{"compound": "unsupported 6-cation-layer Hf0.5Zr0.5O2 (101) slab cleaved from the tetragonal P42/nmc phase", "system": "indexed on a 3.6 × 3.6 × 5.2 Å cell, Hf and Zr in alternate planes, with 2 H2O taken up on each face, doped with 1 Sr for Hf and 1 O vacancy per 45 Å² cell, dopants in the middle layers", "method": "PBEsol on r²SCAN+rVV10 geometries", "remark": "not checked against measurements", "energy of solution of rock-salt SrO with formation of monoclinic HfO2 [eV per Sr]": -0.102}